Zr3CdC (Pm-3m) was studied in PET-MAD-S 1.6 (machine-learned potential), where its volume equals 19 Å³/atom.